First-principles data

Formula  System  Functional  Remark  Ground-state QTAIM charge of Ta [e]  Q_Bader of Ta (final state, incl. core-hole charge) [e]
bare Ta(110)  surface Ta atom (bonded to 10 Ta, and to 2 F of the adsorbate; level with the adsorbate-free surface's top heavy atom) beside reacted ClF3 (split into Cl (on Ta) and 3 × F (on Ta)), coverage 0.81 per nm²  r2SCAN on r2SCAN+rVV10 geometries  other products may be lower  0.39  -0.28